{"compound": "clean Ru(0001)", "system": "tricarbonyl(1,3-cyclohexadiene)ruthenium adsorbed on a full inhibitor layer of acetic acid (bound by AcOH → C2H3O2* + ½ H2; 7.6 per nm²), 1.57 nm² of surface per supercell", "method": "r²SCAN+rVV10", "shortest H···H distance between the molecule and an inhibitor [Å]": 2.27, "Δz of the precursor's Ru from the undisturbed layer's top heavy atom, positive above it [Å]": 4.3, "net QTAIM (Bader) charge of the adsorbed species [e]": -0.01}